Compound & Space group & Functional & Result \\
\hline
Ba$_{2}$ZnSbTe$_{5}$ & Cmc2$_{1}$ & r²SCAN+rVV10 & mean Bader basin volume (Ba) 28.4 Å³; mean Bader basin volume (Zn) 19.6 Å³; mean Bader basin volume (Sb) 26.1 Å³; mean Bader basin volume (Te) 42.5 Å³ \\
CaAg$_{2}$Zn & Pnma & r²SCAN & mean Bader basin volume (Ca) 14.6 Å³; mean Bader basin volume (Ag) 25.0 Å³; mean Bader basin volume (Zn) 17.3 Å³ \\
Sr$_{2}$Mo$_{2}$O$_{5}$N & Pmmm & r²SCAN+U & mean Bader basin volume (Sr) 16.1 Å³; mean Bader basin volume (Mo) 9.7 Å³; mean Bader basin volume (O) 12.5 Å³; mean Bader basin volume (N) 13.4 Å³ \\
GdPd$_{2}$Si & Pnma & r²SCAN & mean Bader basin volume (Gd) 16.8 Å³; mean Bader basin volume (Pd) 19.8 Å³; mean Bader basin volume (Si) 14.9 Å³ \\